Calculated properties

Within transition-state theory on rev-vdW-DF2//r2SCAN+rVV10 (no better than guessing on published processes), the initial uptake of (cyclopentadienyl)tris(dimethylamido)hafnium after the inhibitor bis(dimethylamino)dimethylsilane (100 Pa; a layer with a one-molecule gap in each cell wherever it stays) on pristine W(110) compared to a-SiO2 with a surface OH density of 4.1 per nm² (partial pressure of the precursor: 10 Pa) (remark: this method missed its lab check on sticking probabilities; first steps on ideal surfaces, not a film's selectivity; one patch of a glass that a learned potential made; the slab has a lower form; this approach missed its lab check on selectivity; uptake on SiO2 may be too high; uptake on W(110) may be too high) is found to have a log10 of the uptake rate ratio of W(110) to SiO2 at 150 °C of 0.8 and a log10 of the uptake rate ratio of W(110) to SiO2 at 250 °C of 1.9.